Calculated properties

With transition-state theory on r2SCAN+rVV10, we obtain for the reaction PhPO3H2 → C6H6O3P* + H* (by C-H scission; PhPO3H2 = phenylphosphonic acid) on Ru(0001) (clean surface) (at a gas pressure of 10 Pa, in a 1.01 nm² simulation cell) (remark: this method missed its lab check on sticking probabilities; assumes that the H is carried off; with estimated vibrations) a log10 of the net rate per site in s⁻¹, ignoring competing reactions (150 °C) of 4.1, a log10 of the net rate per site in s⁻¹, ignoring competing reactions (250 °C) of 4.3, a log10 of the net rate per site in s⁻¹, ignoring competing reactions (350 °C) of 4.2 and a log10 of the net rate per site in s⁻¹, ignoring competing reactions (450 °C) of 4.2.
Calculations on the reaction O-H* + Ti(NMe2)4 → O-Ti(NMe2)3* + HNMe2 (Ti(NMe2)4 = tetrakis(dimethylamido)titanium) at a full inhibitor layer of acetic acid (bound by AcOH + OH* → C2H3O2* + H2O; 3.4 per nm²), less one molecule per cell, on amorphous SiO$_{2}$ surface with an OH density of 4.1 nm⁻² (at a gas pressure of 10 Pa, in a 1.45 nm² simulation cell) with transition-state theory on r2SCAN+rVV10 (remark: not checked against measurements; from a constrained structure, not a true saddle; one patch of a glass that a learned potential made; the separated products may be too high; the slab has a lower form; with estimated vibrations) yield a log10 of the net rate per site in s⁻¹, ignoring competing reactions (150 °C) of 3.1, a log10 of the net rate per site in s⁻¹, ignoring competing reactions (250 °C) of 1.6 and a log10 of the net rate per site in s⁻¹, ignoring competing reactions (350 °C) of 0.5.
Calculations on the reaction Ta(NMe2)5 → Ta(NMe2)4* + NMe2* (Ta(NMe2)5 = pentakis(dimethylamido)tantalum) at a full inhibitor layer of butanethiol (bound by BuSH → C4H9* + S* + ½ H2; 2.7 per nm²) on bare W(110) (1.48 nm² cell, gas at 10 Pa) with transition-state theory on rev-vdW-DF2//r2SCAN+rVV10 (remark: not checked against measurements; a product has no bond to the surface, and might desorb; an unconfirmed saddle; the inhibitors move aside, over an unknown barrier; the product can fall back, so it assumes a further step that takes 1 s; with estimated vibrations) yield a log10 of the net rate per site in s⁻¹, ignoring competing reactions (150 °C) of -20.9, a log10 of the net rate per site in s⁻¹, ignoring competing reactions (250 °C) of -20.2 and a log10 of the net rate per site in s⁻¹, ignoring competing reactions (350 °C) of -19.8.
Calculations on the reaction [C2H6N]* + Ru(EtCp)2 → EtCp* + [C2H6N]Ru(EtCp) (Ru(EtCp)2 = bis(ethylcyclopentadienyl)ruthenium) at a full inhibitor layer of bis(dimethylamino)dimethylsilane (bound by SiMe2(NMe2)2 → SiC4H12N* + C2H6N*; 1.1 per nm²) on bare TiN(100) (1.78 nm² cell, gas at 10 Pa) with transition-state theory on r2SCAN+rVV10 (remark: not checked against measurements; from a constrained structure, not a true saddle; the final products' energy is unknown; with estimated vibrations) yield a log10 of the net rate per site in s⁻¹, ignoring competing reactions (150 °C) of -39.4, a log10 of the net rate per site in s⁻¹, ignoring competing reactions (250 °C) of -32.1 and a log10 of the net rate per site in s⁻¹, ignoring competing reactions (350 °C) of -27.0.
With transition-state theory on HSE06-D3(BJ)//r2SCAN+rVV10, we obtain for the reaction O-H* + Hf(MeCp)2Me2 → O-Hf(MeCp)2Me* + CH4 (Hf(MeCp)2Me2 = dimethylbis(methylcyclopentadienyl)hafnium) on β-Si3N4(0001) with 6.0 OH and 6.0 NH per nm² (1.50 nm² cell, gas at 10 Pa) (remark: r2SCAN+rVV10 missed its lab check on sticking probabilities; the slab has a lower form) a log10 of the net rate per site in s⁻¹, ignoring competing reactions (150 °C) of 2.0, a log10 of the net rate per site in s⁻¹, ignoring competing reactions (250 °C) of 1.3, a log10 of the net rate per site in s⁻¹, ignoring competing reactions (350 °C) of 0.8 and a log10 of the net rate per site in s⁻¹, ignoring competing reactions (450 °C) of 0.5.
With transition-state theory on optB88-vdW//r2SCAN+rVV10, we obtain for the reaction [C4H9O3P]H* + MoF6 → [C4H9O3P]MoF5* + HF at a full inhibitor layer of butylphosphonic acid (bound by BuPO3H2 + OH* → PC4H10O3* + H2O; 5.4 per nm²), less one molecule per cell, on amorphous Al$_{2}$O$_{3}$ surface with an OH density of 7.2 nm⁻² (at a gas pressure of 10 Pa, in a 1.11 nm² simulation cell) (remark: not checked against measurements; from a constrained structure, not a true saddle; one patch of a glass that a learned potential made; the reference layer relaxed to a lower form; the slab has a lower form; with estimated vibrations) a log10 of the net rate per site in s⁻¹, ignoring competing reactions (250 °C) of 0.5, a log10 of the net rate per site in s⁻¹, ignoring competing reactions (400 °C) of 0.0 and a log10 of the net rate per site in s⁻¹, ignoring competing reactions (550 °C) of -0.2.
Calculations on the reaction Hf(NEtMe)4 → HfC12H32N4(H)* (in which the surface's O-H bond parts, with what it took from the surface in brackets; Hf(NEtMe)4 = tetrakis(ethylmethylamido)hafnium) at a full inhibitor layer of butylphosphonic acid (bound by BuPO3H2 + OH* → PC4H10O3* + H2O; 3.3 per nm²), less one molecule per cell, on amorphous HfO$_{2}$ surface with an OH density of 6.7 nm⁻² (at a gas pressure of 10 Pa, in a 1.19 nm² simulation cell) with transition-state theory on rev-vdW-DF2//r2SCAN+rVV10 (remark: not checked against measurements; from a constrained structure, not a true saddle; one patch of a glass that a learned potential made; the product can fall back, so it assumes a further step that takes 1 s; with estimated vibrations) yield a log10 of the net rate per site in s⁻¹, ignoring competing reactions (150 °C) of -0.4, a log10 of the net rate per site in s⁻¹, ignoring competing reactions (250 °C) of -4.2 and a log10 of the net rate per site in s⁻¹, ignoring competing reactions (350 °C) of -6.8.
With transition-state theory on optB88-vdW//r2SCAN+rVV10, we obtain for the reaction [C2H3O2]* + MoO2Cl2 → Cl* + [C2H3O2]MoO2Cl* at a full inhibitor layer of acetic acid (bound by AcOH + OH* → C2H3O2* + H2O; 4.5 per nm²), less one molecule per cell, on hydroxylated monoclinic ZrO$_{2}$ ($\bar{1}$11) surface with a bridging OH density of 4.5 nm⁻² (at a gas pressure of 10 Pa, in a 1.33 nm² simulation cell) (remark: not checked against measurements; from a constrained structure, not a true saddle; in the adsorbed product the ligand only bridges to the surface; the constraint may raise the top; the product can fall back, so it assumes a further step that takes 1 s; with estimated vibrations) a log10 of the net rate per site in s⁻¹, ignoring competing reactions (250 °C) of -12.9, a log10 of the net rate per site in s⁻¹, ignoring competing reactions (400 °C) of -10.6 and a log10 of the net rate per site in s⁻¹, ignoring competing reactions (550 °C) of -11.2.